Computed values

Q: What does r²SCAN give for AuNi$_2$Se$_3$ [No. 164]?
A: The mean Bader charge on nickel atoms is 0.44 e, the mean Bader charge on gold atoms is -0.04 e and the mean Bader charge on selenium atoms is -0.28 e.

Task: estimate the r²SCAN result for ZrNiSn [P63mc].
Answer: mean Bader charge on zirconium atoms 1.50 e, mean Bader charge on nickel atoms -0.90 e and mean Bader charge on tin atoms -0.61 e

Task: estimate the r²SCAN result for AgPtLa [No. 51].
Answer: mean Bader charge on lanthanum atoms 1.62 e, mean Bader charge on platinum atoms -1.16 e and mean Bader charge on silver atoms -0.46 e

Task: estimate the r²SCAN+rVV10 result for C$_3$H$_2$F$_3$N$_3$S [No. 14].
Answer: mean Bader charge on carbon atoms 1.17 e, mean Bader charge on hydrogen atoms 0.51 e, mean Bader charge on nitrogen atoms -0.94 e, mean Bader charge on sulfur atoms 0.31 e and mean Bader charge on fluorine atoms -0.67 e

Task: estimate the r²SCAN result for MgAu5In4 [P1].
Answer: mean Bader charge on magnesium atoms 1.60 e, mean Bader charge on gold atoms -0.87 e and mean Bader charge on indium atoms 0.69 e

Task: estimate the r²SCAN+U result for WFe$_4$Sr$_5$O$_{15}$ [No. 12].
Answer: mean Bader charge on strontium atoms 1.64 e, mean Bader charge on iron atoms 1.94 e, mean Bader charge on tungsten atoms 3.17 e and mean Bader charge on oxygen atoms -1.27 e

Q: What does r²SCAN+rVV10 give for InMgKP$_2$ [No. 12]?
A: The mean Bader charge on potassium atoms is 0.81 e, the mean Bader charge on magnesium atoms is 1.62 e, the mean Bader charge on indium atoms is 0.82 e and the mean Bader charge on phosphorus atoms is -1.62 e.

Task: estimate the r²SCAN result for GaZn$_4$La$_2$Si$_3$ [No. 115].
Answer: mean Bader charge on lanthanum atoms 1.49 e, mean Bader charge on zinc atoms -0.08 e, mean Bader charge on gallium atoms -0.34 e and mean Bader charge on silicon atoms -0.78 e

Q: What does r²SCAN+U+rVV10 give for Mn$_2$K$_2$Br$_7$ [No. 2]?
A: The mean Bader charge on potassium atoms is 0.87 e, the mean Bader charge on manganese atoms is 1.37 e and the mean Bader charge on bromine atoms is -0.64 e.

Task: estimate the r²SCAN+rVV10 result for C$_6$H$_{15}$CdN$_9$O$_3$ [No. 9].
Answer: mean Bader charge on cadmium atoms 1.34 e, mean Bader charge on carbon atoms 0.47 e, mean Bader charge on oxygen atoms -1.25 e, mean Bader charge on nitrogen atoms -0.55 e and mean Bader charge on hydrogen atoms 0.30 e

Q: What does r²SCAN+rVV10 give for Y3MnTe [P21/m]?
A: The mean Bader charge on yttrium atoms is 1.14 e, the mean Bader charge on manganese atoms is -1.66 e and the mean Bader charge on tellurium atoms is -1.78 e.

Q: What does r²SCAN give for Zn$_5$Au$_3$Sc$_2$ [No. 36]?
A: The mean Bader charge on scandium atoms is 1.62 e, the mean Bader charge on gold atoms is -1.35 e and the mean Bader charge on zinc atoms is 0.16 e.

Task: estimate the r²SCAN result for RhCoTa$_4$ [No. 124].
Answer: mean Bader charge on tantalum atoms 0.72 e, mean Bader charge on cobalt atoms -1.40 e and mean Bader charge on rhodium atoms -1.48 e

Q: What does r²SCAN give for ZnNi$_2$Hf$_3$ [No. 123]?
A: The mean Bader charge on hafnium atoms is 1.32 e, the mean Bader charge on nickel atoms is -1.42 e and the mean Bader charge on zinc atoms is -1.10 e.

Q: What does r²SCAN+rVV10 give for Ba11Sb10 [Immm]?
A: The mean Bader charge on barium atoms is 1.26 e and the mean Bader charge on antimony atoms is -1.39 e.

Task: estimate the r²SCAN result for Ba2AuZn5 [Cmcm].
Answer: mean Bader charge on barium atoms 1.22 e, mean Bader charge on gold atoms -1.12 e and mean Bader charge on zinc atoms -0.26 e